DFT results

## rutile TiO2 (P42/mnm), W on Ti's site, net spin 0 μB at charge +2 and 1 μB at charge +1
HSE06 results
remark: depends on the cell's size; from an extrapolated curve; such barriers missed their lab check, and real ones can be far lower
Eb,n (classical, CC diagram, q = +2 before capture): 0.10 eV
Marcus-theory energy barrier to electron capture, initial charge +2: 0.10 eV

## m-zirconia, zirconium interstitial, total magnetic moment 0 μB for q = 0 and 1 μB for q = -1, metastable configuration at q = 0
HISS results
remark: a lower electronic state was found; one vibration describes it poorly; from an extrapolated curve; such barriers missed their lab check, and real ones can be far lower
Eb,n (classical, CC diagram, q = 0 before capture): 0.05 eV
Marcus-theory energy barrier to electron capture, initial charge 0: 0.01 eV

## diamond cubic silicon (Fd-3m, #227), complex of a substitutional aluminum impurity and carbon at an interstitial site, total magnetic moment 1 μB for q = 0 and 0 μB for q = -1, metastable configuration at q = -1
r2SCAN results
remark: from an extrapolated curve; such barriers missed their lab check, and real ones can be far lower
classical barrier for hole capture at charge state -1 (configuration-coordinate diagram): 1.56 eV

## β-gallium oxide (C2/m, #12), molybdenum replacing gallium, Ga site in a shell of 6 O, mean radius 2.00 Å, charge states +1 and 0 with net moments of 2 μB and 3 μB respectively
DD-r²SCAN results
remark: the host also self-traps holes; from an extrapolated curve; such barriers missed their lab check, and real ones can be far lower
classical barrier for hole capture at charge state 0 (configuration-coordinate diagram): 1.73 eV

## monoclinic hafnium oxide, complex of titanium replacing hafnium and nitrogen at an interstitial site, total magnetic moment 0 μB for q = -1 and 1 μB for q = -2, metastable configuration at q = -1
DD-r²SCAN results
remark: one charge is never the lowest (negative U); such barriers missed their lab check, and real ones can be far lower
Eb,n (classical, CC diagram, q = -1 before capture): 0.39 eV
Marcus-theory energy barrier to electron capture, initial charge -1: 0.41 eV

## 4H-silicon carbide, complex of magnesium replacing silicon and titanium replacing silicon, hk configuration on Si sites, total magnetic moment 3 μ_B for q = +1 and 2 μ_B for q = 0
HSE06 results
remark: the spin is unsure; the pair isn't bound at some charges; such barriers missed their lab check, and real ones can be far lower
classical barrier for hole capture at charge state 0 (configuration-coordinate diagram): 0.01 eV
activation barrier for capture of a hole at charge 0, Marcus model: 0.01 eV

## hexagonal gallium nitride, complex of aluminum replacing gallium and lithium replacing gallium, total magnetization (μB): 1 for q = -1, 0 for q = -2
r2SCAN results
remark: such barriers missed their lab check, and real ones can be far lower
Eb,n (classical, CC diagram, q = -1 before capture): 0.35 eV

## cubic Sc2O3 (Ia-3), interstitial H, net spin 1 μB at charge 0 and 0 μB at charge -1
HISS results
remark: one charge is never the lowest (negative U); from an extrapolated curve; such barriers missed their lab check, and real ones can be far lower
classical barrier for hole capture at charge state -1 (configuration-coordinate diagram): 0.25 eV

## rock-salt magnesium oxide, osmium replacing magnesium, total magnetization (μB): 2 for q = +2, 1 for q = +1
DD-r²SCAN results
remark: the carrier changes its orbital on the way; from an extrapolated curve; such barriers missed their lab check, and real ones can be far lower
classical barrier for hole capture at charge state +1 (configuration-coordinate diagram): 1.03 eV

## alpha-quartz silica, complex of carbon replacing silicon and fluorine replacing oxygen, total magnetic moment 1 μB for q = 0 and 0 μB for q = -1, metastable configuration at q = -1
r2SCAN results
remark: it has rearranged away from the named sites; from an extrapolated curve; such barriers missed their lab check, and real ones can be far lower
classical barrier for hole capture at charge state -1 (configuration-coordinate diagram): 2.06 eV

## sinoite (disilicon dinitride oxide), titanium replacing silicon, total magnetization (μB): 1 for q = -1, 2 for q = -2
DD-r²SCAN results
remark: one charge is never the lowest (negative U); such barriers missed their lab check, and real ones can be far lower
Eb,n (classical, CC diagram, q = -1 before capture): 0.01 eV
Marcus-theory energy barrier to electron capture, initial charge -1: 0.01 eV

## α-alumina, molybdenum replacing aluminum, total magnetization (μB): 1 for q = -2, 0 for q = -3
HSE06 results
remark: such barriers missed their lab check, and real ones can be far lower
Eb,n (classical, CC diagram, q = -2 before capture): 0.18 eV
Marcus-theory energy barrier to electron capture, initial charge -2: 0.18 eV

## HfSiO4 (I41/amd), Sb on Hf's site, net spin 1 μB at charge -2 and 0 μB at charge -3
DD-r²SCAN results
remark: one charge is never the lowest (negative U); a lower electronic state was found; one vibration describes it poorly; such barriers missed their lab check, and real ones can be far lower
Eb,n (classical, CC diagram, q = -2 before capture): 0.24 eV
Marcus-theory energy barrier to electron capture, initial charge -2: 0.16 eV

## IGZO (P2/m, #10), complex of hafnium replacing indium and tungsten replacing indium, ordered cations, on the In site with 6 O neighbours (mean 2.19 Å) and the In site with 6 O neighbours (mean 2.19 Å), spin 1 μB at q = +3 and 2 μB at q = +2, metastable configuration at q = +2
HISS results
remark: the pair isn't bound at some charges; from an extrapolated curve; such barriers missed their lab check, and real ones can be far lower
classical barrier for hole capture at charge state +2 (configuration-coordinate diagram): 0.94 eV

## bixbyite In2O3 (Ia-3), As on O's site, net spin 0 μB at charge +5 and 1 μB at charge +4, in a metastable form at charge +5
HSE06 results
remark: it has rearranged away from the named sites; one charge is never the lowest (negative U); an unsure charge correction; one vibration describes it poorly; the host also self-traps holes; such barriers missed their lab check, and real ones can be far lower
classical barrier for hole capture at charge state +4 (configuration-coordinate diagram): 0.00 eV

## BN (F-43m), Zn on B's site, net spin 2 μB at charge +1 and 1 μB at charge 0
HISS results
remark: such barriers missed their lab check, and real ones can be far lower
classical barrier for hole capture at charge state 0 (configuration-coordinate diagram): 0.01 eV
activation barrier for capture of a hole at charge 0, Marcus model: 0.02 eV

## rutile tin dioxide (P42/mnm, #136), nitrogen replacing oxygen, total magnetic moment 1 μB for q = +4 and 2 μB for q = +3, metastable configuration at q = +3
HISS results
remark: it has rearranged away from the named sites; the same atoms are lower as another defect; one charge is never the lowest (negative U); such barriers missed their lab check, and real ones can be far lower
classical barrier for hole capture at charge state +3 (configuration-coordinate diagram): 0.72 eV

## wurtzite aluminum nitride (P63mc, #186), arsenic replacing aluminum, total magnetization (μB): 1 for q = -1, 0 for q = -2
HSE06 results
remark: one charge is never the lowest (negative U); such barriers missed their lab check, and real ones can be far lower
Eb,n (classical, CC diagram, q = -1 before capture): 0.00 eV
Marcus-theory energy barrier to electron capture, initial charge -1: 0.01 eV

## cubic Y2O3 (Ia-3), vanadium (V, which isn't a vacancy) on Y's site, on the Y site with 6 O neighbours at a mean 2.28 Å, net spin 0 μB at charge +2 and 1 μB at charge +1
HSE06 results
remark: from an extrapolated curve; such barriers missed their lab check, and real ones can be far lower
Eb,n (classical, CC diagram, q = +2 before capture): 0.95 eV

## ZB gallium arsenide, complex of oxygen replacing arsenic and hydrogen at an interstitial site, total magnetization (μB): 0 for q = +2, 1 for q = +1
r2SCAN results
remark: one charge is never the lowest (negative U); one vibration describes it poorly; such barriers missed their lab check, and real ones can be far lower
classical barrier for hole capture at charge state +1 (configuration-coordinate diagram): 0.05 eV
activation barrier for capture of a hole at charge +1, Marcus model: 0.02 eV

## β-silicon nitride (P63/m, #176), complex of germanium replacing silicon and germanium replacing silicon, total magnetic moment 1 μB for q = -1 and 0 μB for q = -2, metastable configuration at q = -2
HSE06 results
remark: one charge is never the lowest (negative U); such barriers missed their lab check, and real ones can be far lower
Eb,n (classical, CC diagram, q = -1 before capture): 0.11 eV
Marcus-theory energy barrier to electron capture, initial charge -1: 0.10 eV
activation barrier for capture of a hole at charge -2, Marcus model: 2.31 eV